Computed values

r2SCAN+rVV10 run on MnAlSi (space group I4mm), Ge_Si center, site fraction 1/16 finished: calculated maximum gap around the Fermi energy = 0.829 eV, calculated HOMO-LUMO gap = 0.829 eV
HSE06 run on PbSnS2 (space group P2_1/c) finished: calculated maximum gap around the Fermi energy = 1.519 eV, calculated HOMO-LUMO gap = 1.519 eV; vs lab value: PbSnS2 (Pnma): optical gap 1.05 eV